DFT results

| formula | system | method | remark | result |
|---|---|---|---|---|
| α-cristobalite SiO2(101) with 4.9 single silanols per nm² | band of the bend of OH bonded to Hf and Si (one mode per cell) at the reacting site after the step O-HfCl3* + iPrOH → O-HfCl2(OiPr)* + HCl (earlier: HfCl4 binds at O-H and loses Cl as HCl), 1.6 nm² cell | GGA-PBEsol | not checked against measurements; another conformer than in r2SCAN+rVV10; the product may have lower forms | infrared intensity (per cell, field normal to the surface) 100 km/mol |
| AlN(0001), with OH on three in four of the top Al atoms and H2O on the rest | band of the bend of OH bonded to Al (mixed with the torsion of OH2 bonded to Al; Al-O stretch of OH bonded to Al; the lower in wavenumber of 2 such; 5 modes per cell), 1.0 nm² cell | GGA-PBEsol | not checked against measurements; the slab has an unscreened polarization field | infrared intensity (per cell, field normal to the surface) 150 km/mol |
| uncovered (111) face of iridium | band of the antisymmetric C-H stretch of CH3 bonded to N (mixed with the C-H stretch of CH3 bonded to N; the 2nd highest in wavenumber of 3 such; 9 modes per cell) at the reacting site after the step Ti(NMe2)4 → Ti(NMe2)3* + NMe2*, 1.0 nm² supercell | rev-vdW-DF2 | not checked against measurements; the product may have lower forms | infrared intensity (per cell, field normal to the surface) 50 km/mol |
| bare Ru(0001) | band of the C-H stretch of CH2 bonded to C and two Ru (the higher in wavenumber of 2 such; 2 modes per cell) at the reacting site after the step Et* → CH2=CH2* + H* (earlier: Et is adsorbed alone), 1.0 nm² cell | r2SCAN+rVV10 | not checked against measurements; the product may have lower forms | infrared intensity (per cell, field normal to the surface) 0.5 km/mol |
| a-InGaZnO4 with 6.9 surface OH sites per nm² | band of the antisymmetric Si-O stretch of O bonded to C and Si (mixed with the O-C stretch of CH2 bonded to C and O; skeletal bend at Si bonded to four O; one mode per cell) at the reacting site after the step O-H* + Si(OEt)4 → O-Si(OEt)3* + EtOH, 1.2 nm² supercell | r2SCAN+rVV10 | not checked against measurements; one small patch, and a learned potential made the glass; the product may have lower forms | infrared intensity (per cell, field normal to the surface) 2.0 km/mol |
| hydroxylated α-Al2O3(0001) with a bridging OH density of 15.3 nm⁻² | band of the O-H stretch of hydrogen-bonded OH bonded to two Al (2 modes per cell) at the reacting site before the step O-H* + RuCp2 → O-Ru(C5H5)* + CpH, 1.4 nm² supercell | GGA-PBEsol | not checked against measurements; rough, from few k-points | infrared intensity (per cell, summed over both in-plane directions) 1400 km/mol |
| β-Si3N4(0001) with 6.0 NH2 and 6.0 NH per nm² | band of the antisymmetric N-H stretch of NH2 bonded to Hf and Si (one mode per cell) at the reacting site after the step N-Hf(NH2)(NMe2)2* + NH3 → N-Hf(NH2)2(NMe2)* + HNMe2 (earlier: Hf(NMe2)4 binds at N-H and loses NMe2 as HNMe2, then NH3 replaces the grafted group's NMe2 with NH2, releasing HNMe2), 1.5 nm² cell | r2SCAN+rVV10 | not checked against measurements; the product may have lower forms | infrared intensity (per cell, field normal to the surface) 0.1 km/mol |
| H–Si(100)(2×1) with one Si–H bond per dimer atom | band of the umbrella of CH3 bonded to C (2 modes per cell) at the reacting site after the step Si-H* + Hf(MeCp)2Me(OMe) → Si-Hf(MeCp)2(OMe)* + CH4, 1.2 nm² supercell | GGA-PBEsol | not checked against measurements; the product may have lower forms; rough, from few k-points | infrared intensity (per cell, summed over both in-plane directions) 2.8 km/mol |
| hydroxylated monoclinic HfO2(001) slab carrying 7.6 bridging OH groups per square nanometer | band of the O-H stretch of hydrogen-bonded OH bonded to two Hf (the higher in wavenumber of 2 such; one mode per cell) at the reacting site before the step O-H* + O-HfCl3* → (O)2HfCl2* + HCl (earlier: HfCl4 binds at O-H and loses Cl as HCl; one surface proton had also moved), 1.1 nm² supercell | rev-vdW-DF2 | not checked against measurements | infrared intensity (per cell, field normal to the surface) 3.8 km/mol |